At the r²SCAN+rVV10 with HSE06 band edges level, Br on Se's site in As2Se3 (P-1) (site 2i at 0.32 0.78 0.89) shows a photoluminescence linewidth at room temperature for recombination of a conduction-band electron with the defect in charge state +1 of 0.40 eV.
At the r²SCAN with HSE06 band edges level, the Cu<sub>i</sub> defect in Cu<sub>10</sub>Te<sub>4</sub>S<sub>13</sub> (Cm) shows a PL band width W(300 K) for hole capture by the 0 state of 0.30 eV.
At the r²SCAN+rVV10 with HSE06 band edges level, the Re<sub>W</sub> defect in WMoS<sub>4</sub> (P-6m2) shows a PL band width W(300 K) for hole capture by the 0 state of 0.24 eV.
At the r²SCAN with HSE06 band edges level, N on Se's site in Li2ZnSnSe4 (Pc) (site 2a at 0.12 0.18 0.5) (remark: further charges may be stable) shows a photoluminescence linewidth at room temperature for recombination of a conduction-band electron with the defect in charge state 0 of 0.39 eV.
According to r²SCAN with HSE06 band edges, Cl on S's site in Ag2GeS3 (Cmc21) (site 8b at 0.16 0.2 0.39) (remark: further charges may be stable) has a PL band width W(300 K) for hole capture by the -1 state of 0.39 eV.
At the r²SCAN with HSE06 band edges level, Te on Mo's site in Zn2MoO4(TeO3) (P21) (remark: further charges may be stable) shows a PL band width W(300 K) for hole capture by the -2 state of 0.56 eV.
According to r²SCAN with HSE06 band edges, Ho on Na's site in Rb2NaHoF6 (I4/m) (remark: further charges may be stable) has a PL band width W(300 K) for hole capture by the +1 state of 0.81 eV.
According to r²SCAN+rVV10 with HSE06 band edges, Sr on In's site in SrIn2Se4 (Fddd) (site 32h at 0.09 0.0 0.95) (remark: further charges may be stable) has a photoluminescence linewidth at room temperature for recombination of a conduction-band electron with the defect in charge state 0 of 0.41 eV.
At the r²SCAN with HSE06 band edges level, the N<sub>O</sub> defect in Sr<sub>2</sub>MgWO<sub>6</sub> (I4/m) (crystallographic site 4e, x/a = 0, y/b = 0, z/c = 0.26) (remark: further charges may be stable) shows a photoluminescence linewidth at room temperature for recombination of a conduction-band electron with the defect in charge state 0 of 0.75 eV.
According to r²SCAN with HSE06 band edges, the Al<sub>Si</sub> defect in Ge<sub>2</sub>SiO<sub>6</sub> (C2/c) (remark: further charges may be stable) has a photoluminescence linewidth at room temperature for recombination of a conduction-band electron with the defect in charge state 0 of 0.80 eV.
At the r²SCAN with HSE06 band edges level, the V<sub>O</sub> defect in HfSnO<sub>4</sub> (Cmmm) (Wyckoff site 4i, x = 0, y = 0.31, z = 0) shows a PL band width W(300 K) for hole capture by the +1 state of 0.63 eV.
At the HSE06 level, the Ti<sub>i</sub> defect in 4H-SiC (P6<sub>3</sub>mc) shows a PL band width W(300 K) for hole capture by the +1 state of 0.42 eV.
According to r²SCAN+rVV10 with HSE06 band edges, the V<sub>Ta</sub> defect in Rb<sub>2</sub>CuTaSe<sub>4</sub> (Fddd) (remark: further charges may be stable) has a PL band width W(300 K) for hole capture by the -1 state of 0.29 eV.
According to HSE06, the Fe<sub>Zn</sub> defect in wurtzite ZnS has a photoluminescence linewidth at room temperature for recombination of a conduction-band electron with the defect in charge state +1 of 0.34 eV.
At the r²SCAN with HSE06 band edges level, the K<sub>Ga</sub> defect in GaAs (remark: further charges may be stable) shows a PL band width W(300 K) for hole capture by the -2 state of 0.31 eV.
According to DD-RSH-CAM, the V<sub>O</sub> defect in Li<sub>4</sub>TaNb<sub>3</sub>O<sub>12</sub> (R3) (9b (0.01, 0.38, 0.47)) (remark: further charges may be stable) has a PL band width W(300 K) for hole capture by the +1 state of 0.76 eV.